Computed values

Formula  Space group  Case  Functional  Remark  Result
MgLa2Au3Ga4  P-4m2  neutral La vacancy, 30-atom cell, from the pure elements  GGA-PBEsol  -  formation enthalpy 4.1 eV
Hf2SnSe6  -  Pb substituting for Sn in a sheet, 1 in 4  HSE  -  calculated maximum gap around the Fermi energy 0.709 eV; calculated E$_{gap}$ (HOMO-LUMO) 0.563 eV
copper zinc tin sulphide (Cu$_{2}$ZnSnS$_{4}$)  I$\bar{4}$2m  zirconium substituting for zinc, 1/4 substitution  MS-B86bl  -  calculated E$_{gap}$ (HOMO-LUMO) 0.000 eV
TaSe2  P-6m2  Sn substituting for Se (site 1 of 4), 1 in 32  DFT-LDA  doubtful: the cells may differ in a second way, such as a distortion that only some of them made, so their differences needn't come from the stated change  N(E) within ~0.4 eV of E$_{F}$ 0.528 states/eV per atom
scheelite-type barium tungsten oxide  -  hafnium substituting for tungsten, 1/8 substitution  r²SCAN  -  total spin magnetic moment of the cell 2 μB; largest atomic spin magnetic moment 0.425 μB
NiSn  P6$_{3}$/mmc  (11$\bar{2}$0) surface plane, 13.7 Å thick film  DFT-LDA  doubtful: it includes the strain energy of another functional's geometry  surface energy 1.5 J/m²
MgCd2HgTe4  P3m1  neutral Te vacancy (next to 1 Hg and 3 Mg), 32-atom cell  r²SCAN  -  mean outward displacement of first-shell atoms from the defect site -0.211 Å; maximum host-atom displacement 1.918 Å
MoFe$_{4}$  I4/m  -  PBEsol+SOC  -  N(E) within ~0.2 eV of E$_{F}$ 0.734 states/eV per atom; largest atomic spin magnetic moment 2.139 μB; maximum absolute local orbital moment 0.054 μB
Li$_{2}$CaPbCl$_{6}$  R3  neutral lead-on-lithium antisite defect (site 2 of 2), calculated in a cell of 30 atoms  HSE  -  calculated maximum gap around the Fermi energy 2.565 eV; calculated E$_{gap}$ (HOMO-LUMO) 1.391 eV; total spin magnetic moment of the cell 1 μB; largest atomic spin magnetic moment 0.262 μB
AgRhF$_{4}$  P2$_{1}$/c  neutral native fluorine interstitial, calculated in a cell of 24 atoms  r²SCAN  doubtful: a label or description may not fit the structure that was computed  maximum host-atom displacement 2.136 Å
Ti3VC3  Cmcm  -  PET-MAD-S 1.6 (machine-learned potential)  -  softest optical mode frequency at q = 0 (negative if unstable) 166.7 cm-1
Nb$_{2}$FePd  P4/mmm  -  GGA-PBEsol  -  N(E) within ~0.4 eV of E$_{F}$ 0.907 states/eV per atom